DFT results

A neutral Ba interstitial in Ba2BiNbO6 (R3) (30-atom cell, from the pure elements) was studied in MACE-MPA-0 (machine-learned potential), where its E_f equals 1.40 eV.

The point defect V_{Ag}× in Pd₂AgZn (P4/mmm) (32-atom cell, from the pure elements) was studied in r2SCAN+D3(BJ), where its E_f equals 1.65 eV.

The point defect V_{Al}× (site 5 of 5) in Mo₂NiAl₉ (P1) (36-atom cell, from the pure elements) was studied in DFT (r2SCAN), where its E_f equals 2.26 eV.

Within r2SCAN+SOC, the point defect V_{Pt}× (site 2 of 2) in Ru₅Pt₃ (Cmm2) (32-atom cell, Ru-rich) (remark: doubtful: it includes the strain energy of another functional's geometry) is found to have an E_f of 1.75 eV.